* SrBe3O4 in P-62c: r²SCAN gap slope with pressure 23.1 meV/GPa, calculated gap slope with log volume -3.41 eV, calculated least direct gap slope with log volume -3.41 eV, hydrostatic bulk modulus 148 GPa
* Lu2HgS4 in Fd-3m: HSE06 calculated band gap 1.22 eV